Simulation summary

With HSE06+D3(BJ), we obtain for orthorhombic SiSe2 (Ibam) (at 2 GPa) a calculated band gap of 2.3 eV. Measurements on SiSe2 (phase not stated) at ambient pressure find a band gap of 2.4 eV.
With HISS, we obtain for hexagonal Zr2Hf (P6/mmm) a calculated band gap of 0.0 eV. As measured, Zr2Hf (phase not stated) has a band gap of 0 eV (a metal, no gap).